DFT results

Task: estimate the DFT (PBEsol) result for W$_2$TiGeSi$_5$ (#107) (+3% (001) biaxial strain, out-of-plane dimension fixed).
Answer: DOS within ~0.2 eV of E$_F$ 0.258 states/eV per atom, energy relative to the unstrained structure 34.16 meV/atom and mean in-plane stress σ$_∥$ (positive = tensile) 12.39 GPa

Q: What does DFT (PBEsol) give for CoAl$_5$ (#167)?
A: The bulk modulus is 112 GPa.

Q: What does DFT (PBEsol) give for PdCd$_3$ (#221)?
A: The DOS within ~0.2 eV of E$_F$ is 0.302 states/eV per atom, the average Fermi velocity is 12.07 10⁵ m/s, the polycrystalline shear modulus in the Voigt-Reuss-Hill approximation is 31.20 GPa, the aggregate Young's modulus Y (VRH) is 85.16 GPa, the elastic stiffness constant C$_{11}$ is 125.8 GPa and the elastic stiffness constant C$_{12}$ is 94.42 GPa.

Q: What does DFT (PBE) give for AuCdSn$_2$ (#164)?
A: The E$_f$ is -0.1 eV/atom.

Task: estimate the DFT (r2SCAN) result for a two-dimensional structure of MgFeClBr$_3$ (uniaxial strain of +4% in the sheet plane, transverse to the shortest primitive vector).
Answer: conduction band minimum below the vacuum level 5.2 eV

Q: What does LAK give for Al$_3$NPSb (#156)?
A: The DOS within ~0.2 eV of E$_F$ is 0.179 states/eV per atom.

Task: estimate the DFT (PBEsol) result for Na2Si2O5 (P4/mmm) (+1% biaxial strain in the (100) plane, other dimensions held).
Answer: energy relative to the unstrained structure 1.461 meV/atom and mean in-plane stress σ$_∥$ (positive = tensile) 2.363 GPa

Q: What does PBE+D3(BJ) give for In3GaSe2S2 (P3m1) (+3% biaxial strain in the (0001) plane, other dimensions held)?
A: The mean NN distance is 2.585 Å, the shortest Se–neighbor distance in the first coordination shell is 2.555 Å and the first-shell Se bond distance (max.) is 2.658 Å.